Crystal & Symmetry & Case & Functional & Remark & Result \\
\hline
trigonal Mo3S3Se2Te & P3m1, trigonal & -0.8% uniaxial strain along [1-100] & rVV10 & - & volume per atom 20.5 Å³/atom \\
HfRh2Fe & P4/mmm & - & HSE12 & not the ground state; doubtful: the cell isn't fully relaxed & electronic density of states near the Fermi level (within about 0.2 eV) 0.382 states/eV per atom; degree of spin polarisation around EF -81.28 %; largest on-site spin moment 3.696 μB \\
tetragonal AlZrIn6 & P4/mmm, tetragonal & - & DFT (r2SCAN) & - & phonon-limited basal-plane resistivity at 300 K 48.89 μΩ cm; e-ph resistivity at 300 K (I ∥ c) 24.23 μΩ cm; electron-phonon coupling constant λ 0.622; mean free path le of conduction electrons at 300 K 5.931 nm \\
In2Ga2AlP5 & I-4m2 & - & PET-OMAD-S (machine-learned potential) & - & frequency of the lowest Γ-point optical mode (negative values denote imaginary frequencies) 53.82 1/cm \\
Sn3Si5 & R3m & at 8 GPa & DFT (r2SCAN) & without LO-TO splitting & top zone-centre optical mode 509 1/cm \\
tetragonal NbFe4 & I4/mmm, tetragonal & - & rVV10 & - & electronic density of states near the Fermi level (within about 0.2 eV) 0.737 states/eV per atom; degree of spin polarisation around EF 22.53 %; largest on-site spin moment 2.470 μB \\
Sc3AlN & Pm-3m & - & PET-OMAD-S (machine-learned potential) & without LO-TO splitting & top zone-centre optical mode 509 1/cm \\
orthorhombic CSi5 & Imm2, orthorhombic & - & PET-OMAD-S (machine-learned potential) & - & ΔHf 0.10 eV/atom \\
hexagonal NbW3CN3 & P-6m2, hexagonal & - & PET-OMAD-S (machine-learned potential) & - & frequency of the lowest Γ-point optical mode (negative values denote imaginary frequencies) 148.4 1/cm \\
SrO3 & Aea2 & - & DFT (PBEsol) & - & electron band mass 1.26 m_e \\
tetragonal LaHf2Ga2 & I4/mmm, tetragonal & - & PET-OMat-S (machine-learned potential) & - & ΔHf -0.36 eV/atom \\
rhombohedral BePb4SSe4 & R3m, rhombohedral & - & PET-OMat-S (machine-learned potential) & without LO-TO splitting & top zone-centre optical mode 350 1/cm \\
tetragonal ZrNbMo2Ge2 & P4mm, tetragonal & - & hybrid DFT (HSE06) & without LO-TO splitting & top zone-centre optical mode 276 1/cm \\
tetragonal MgZrRuCu & P4mm, tetragonal & - & TM & - & ΔHf -0.18 eV/atom \\
AgLaCu & P4/nmm & - & DFT (PBEsol) & - & basal-plane ρλ 9.385 10⁻¹⁶ Ω m²; νH 0.357; longitudinal acoustic velocity (polycrystalline average) 3.207 km/s; polycrystalline transverse sound velocity 1.510 km/s; Debye characteristic temperature from elastic data 181.8 K \\
tetragonal MgSnHg2S4 & I-42m, tetragonal & - & DFT (r2SCAN) & - & ΔHf -0.54 eV/atom \\